DFT results

| crystal | case | theory | remark | forward intrinsic coercive field (maximum-slope estimate from the switching path) [MV/cm] | intrinsic coercive field for backward switching, from the steepest slope of the energy path [MV/cm] |
|---|---|---|---|---|---|
| cation-codoped polar orthorhombic HfO2 containing Y (6.25% of cation sites) and Ta (6.25% of cation sites) | (001) film at -2% biaxial strain, one quasi-random Hf28Y2Ta2O64 cell, uniform polarization reversal with the polar and spacer layers swapping roles | LDA | the same calculation in r2SCAN+rVV10 missed its lab check; real films switch at far lower fields | 16.5 | 18.0 |